Simulation summary

[LDA] ordered CdSe0.5Te0.5 (I-42d, no. 122): wavenumber of the lowest-lying optical phonon at the Brillouin zone centre (negative if imaginary) = 36.28 cm^-1
[HSE] SrRu2S4O2 (C2), -1% biaxial strain in the (001) plane: calculated bandgap energy = 0.00 eV
[LAK] BaRhGa3 (I4mm): average volume per atom = 22.8 Å³/atom
[r²SCAN] InAl3Sb4 (Pmm2), +1.6% uniaxial strain along [100]: lattice parameter a = 4.503 Å, cell length b = 8.866 Å, unit-cell edge length c = 6.213 Å, ρ_calc = 4.571 g/cm^3, average nearest-neighbour interatomic distance = 2.693 Å, minimum first-shell distance around Al = 2.668 Å
[MACE-MPA-0 (machine-learned potential)] Ta3NbAu (Cm, no. 8): shear modulus (VRH average) = 50.07 GPa, Young's modulus E in the Hill approximation = 137.6 GPa, Γ-point frequency of the computational cell's topmost phonon branch = 150.7 cm^-1, enthalpy of mixing ΔH_mix from the I4/m end members Ta4Au and Nb4Au = 2.051 meV/atom, polycrystalline Poisson's ratio ν (Hill average) = 0.374, polycrystalline longitudinal sound velocity = 4.021 km s⁻¹
[r2SCAN+D3(BJ)] CsRb2MgBr5 (Immm), -1.5% biaxial strain in the (100) plane: strain-induced change in total energy = 2.185 meV/atom, mean in-plane stress σ_∥ (positive = tensile) = -0.666 GPa
[rev-vdW-DF2] ordered Sn0.125Si0.875 (I-42m, no. 121), -3% equibiaxial strain in (001) (remark: doubtful: the gap is so narrow that the bands may be crossed or inverted): calculated min. direct gap = 0.700 eV
[r²SCAN] Sr4PbTe4Se (Cm, no. 8) (remark: doubtful): m_e* = 0.21 m_0
[OFR2] ZrTiN2 (P-6m2): formation energy from the elements = -1.85 eV atom⁻¹
[PBEsol+DMFT] B2 RhAl: largest long-lived d-shell local moment in the paramagnetic state = 0.062 Bohr magnetons, largest instantaneous d-shell moment m_inst = 1.120 Bohr magnetons, quasi-particle mass in units of the bare band mass = 1.072
[r²SCAN] SrSO4 (I41/amd, no. 141): calculated min. direct gap = 6.469 eV
[GGA-PBEsol] ordered Sn1.5Ge0.5CPb (R3m, no. 160): average DOS within approximately ±0.4 eV of the Fermi level = 0.369 states/eV per atom, Γ-point frequency of the computational cell's topmost phonon branch = 665.8 cm^-1
[r2SCAN-L] Mg2Y3In (P-3m1, no. 164): average volume per atom = 26.6 Å³/atom
[LDA] VSiC2 (R3m, no. 160) (remark: doubtful: it includes the strain energy of another functional's geometry): formation energy from the elements = 0.12 eV atom⁻¹
[LDA] PbCdSSe (P3m1): directional harmonic mean hole mass ⟨1/m_h*⟩⁻¹ = 0.675 m_0
[r²SCAN] AgAu5Zn4 (C2/m, no. 12): bulk modulus = 126 GPa
[HSE] Ta5NbN6 (P-6, no. 174): calculated bandgap energy = 0.00 eV
[MACE-MPA-0 (machine-learned potential)] ordered Ti0.25Hf0.75 (P4/mmm, no. 123): formation energy from the elements = 0.15 eV atom⁻¹
[WC] CdAgZn (P-6m2): average volume per atom = 17.0 Å³/atom
[r²SCAN] Ag2In (Cmcm, no. 63), +0.75% equibiaxial strain in (001): average volume per atom = 19.1 Å³/atom
[HSE] CaLaSi2 (Amm2, no. 38): v_t (polycrystal) = 3.394 km s⁻¹, θ_D from elastic constants = 384.4 K
[HISS] ZnCo2Ga (Fm-3m): average volume per atom = 11.2 Å³/atom
[r²SCAN] Hf4GaSi (I422): ρλ figure of merit for c-axis transport = 8.964 10⁻¹⁶ Ω m²
[GGA-PBEsol] ordered Mg0.25Cd0.75S0.25Se0.75 (R3m, no. 160), +2% equibiaxial strain in (0001) (remark: without LO-TO splitting): highest phonon wavenumber at q = 0 (without LO–TO splitting) = 294 cm^-1
[SOGGA] Ti2Zr2BiSb (Cmcm, no. 63): formation energy from the elements = -0.39 eV atom⁻¹
[r²SCAN] Al3InAs4 (P-43m), at 3 GPa (remark: without LO-TO splitting): highest phonon wavenumber at q = 0 (without LO–TO splitting) = 384 cm^-1
[optPBE-vdW] LaGaIn2O6 (R-3, no. 148) (remark: doubtful): directional harmonic mean hole mass ⟨1/m_h*⟩⁻¹ = 1.873 m_0
[r²SCAN] ZrRu2Sn (Fm-3m, no. 225): average volume per atom = 16.6 Å³/atom
[HSE] Zr2As (I4/mmm, no. 139), using the Ti2As cell parameters: calculated bandgap energy = 0.00 eV
[GGA-PBEsol] GaAl2N3 (I-4m2, no. 119), -2% equibiaxial strain in (001) (remark: doubtful): directional harmonic mean hole mass ⟨1/m_h*⟩⁻¹ = 0.580 m_0
[r²SCAN] ordered NbSe0.5S0.5 (Pmm2, no. 25): ρ_calc = 7.320 g/cm^3, average nearest-neighbour interatomic distance = 2.539 Å, average distance between S and its 6 nearest neighbours = 2.508 Å, average distance between Se and its 6 nearest neighbours = 2.678 Å
[GGA-PBEsol] SrNi2As2 (I4/mmm, no. 139): average volume per atom = 17.1 Å³/atom